Simulation summary

We ran PBEsol on orthorhombic TaRhCu$_2$Ni$_2$ in #44 and found that its mean density of states in a window of roughly ±0.2 eV centred on E$_F$ is 0.670 states/eV per atom, its Hill-averaged shear modulus G$_H$ is 108.2 GPa, its VRH Young's modulus is 282.1 GPa, its Poisson's ratio (Hill) is 0.304, its polycrystalline longitudinal elastic wave velocity v$_l$ is 5.640 km s⁻¹ and its polycrystalline shear wave velocity is 2.993 km s⁻¹.

When rhombohedral Ge$_3$Si$_6$C in #160 is calculated with r2SCAN, the V/N is 19 Å³/atom.

We ran PET-OMat-S (machine-learned potential) on tetragonal VFe$_2$Ge in #139 and found that its Hill-averaged shear modulus G$_H$ is 85.07 GPa, its VRH Young's modulus is 227.2 GPa, its elastic modulus C$_{11}$ is 341.2 GPa, its elastic modulus C$_{12}$ is 179.0 GPa, its elastic modulus C$_{13}$ is 181.1 GPa and its elastic modulus C$_{33}$ is 311.2 GPa.

We ran vdW-DF3-opt2 on tetragonal K$_2$WCl$_4$I$_2$ in #139 and found that its V/N is 30 Å³/atom.

We ran r²SCAN+rVV10 on monoclinic Ir$_4$Rh$_2$NiAl$_7$ in #12 and found that its mean density of states in a window of roughly ±0.4 eV centred on E$_F$ is 0.340 states/eV per atom.

When tetragonal WAlCu in #107 is calculated with r2SCAN, the calculated density is 10.88 g cm⁻³, the ⟨d$_{NN}$⟩ is 2.626 Å, the lattice parameter a is 2.700 Å, the unit-cell parameter c is 11.49 Å and the mean distance between the aluminum site and the 14 closest atoms is 2.846 Å.

When rhombohedral SrAg$_6$F$_8$ in #148 is calculated with r2SCAN, the conduction-band effective mass is 0.62 m₀.

When CsRbPdC2 in P3m1 is calculated with PBEsol, the minimum optical phonon frequency ω$_{min}$ at the Γ point (imaginary modes negative) is 31.44 cm-1.

When orthorhombic UOsB$_4$ in #65 is calculated with LDA (remark: doubtful: the average over energy may be far from the value at the Fermi level itself, and can even change the other way), the mean density of states in a window of roughly ±0.4 eV centred on E$_F$ is 0.891 states/eV per atom.

We ran optB88-vdW on monoclinic MgCd$_2$Zn$_6$ in #12 and found that its theoretical bandgap energy is 0.0 eV.

We ran MEAM (force field) on CrCo5 in Amm2 and found that its V/N is 11 Å³/atom.

When Al4Co5 in I4/mmm is calculated with PBEsol, the magnetic moment per atom is 0.5 μ_B/atom.

When Pb2SnHg2Te5 in R3m is calculated with HSE06, the mean density of states in a window of roughly ±0.2 eV centred on E$_F$ is 0.167 states/eV per atom.

When orthorhombic InAl$_5$SbAs$_5$ in #25 is calculated with SevenNet-l3i5+D3(BJ) (machine-learned potential), the formation enthalpy is -0.3 eV atom⁻¹.

We ran HSE06 on CaP2GeO6 in R-3 (remark: doubtful: the cell's symmetry or starting geometry may have kept it from a lower structure) and found that its theoretical bandgap energy is 0.0 eV.

We ran HSE06 on rhombohedral double perovskite Ba$_2$BiSbO$_6$ (biaxially strained by -0.5% in the (0001) plane) and found that its out-of-plane strain normal to (0001) is 0.453 %.

We ran PBEsol on orthorhombic B$_6$NP$_5$ in #25 (biaxially strained by +3% in the (001) plane) and found that its hole effective mass (harmonic mean over directions) is 0.306 m₀, its median energy of optical transitions is 5.915 eV, its strain-induced change in total energy is 22.73 meV/atom and its direction-averaged in-plane stress σ$_{ip}$ (positive for tension) is 11.11 GPa.

We ran r2SCAN on orthorhombic InAl$_3$SbAs$_3$ in #25 and found that its conduction-band effective mass is 0.14 m₀.

We ran HSE06+D3 on triclinic C$_{10}$H$_6$Se$_2$ in #2 and found that its distance from C to its farthest first-shell neighbor is 1.437 Å.

We ran GW (G0W0@r²SCAN) on rhombohedral Ag$_2$TaNbO$_6$ in #146 and found that its theoretical bandgap energy is 3.4 eV.

When monoclinic Ag$_2$Au$_6$GeSb in #5 (constrained to the Ag$_2$Au$_6$InSb lattice) is calculated with HSE06, the theoretical bandgap energy is 0.0 eV.

We ran r2SCAN on rhombohedral KCd$_2$Hg$_2$As$_3$ in #166 and found that its V/N is 27 Å³/atom.

When TaWCo3Cu in R3m is calculated with r2SCAN, the calculated density is 13.10 g cm⁻³, the ⟨d$_{NN}$⟩ is 2.502 Å, the lattice parameter a is 4.714 Å, the unit-cell parameter c is 11.96 Å and the mean distance between the tungsten site and the 16 closest atoms is 2.828 Å.

When monoclinic Sc$_5$HfN$_5$ in #12 (at 6 gigapascals) is calculated with r2SCAN, the lattice parameter a is 10.02 Å, the unit-cell edge length b is 4.458 Å, the unit-cell parameter c is 6.317 Å, the calculated density is 5.879 g cm⁻³, the ⟨d$_{NN}$⟩ is 2.193 Å and the smallest first-neighbour distance of hafnium is 2.222 Å.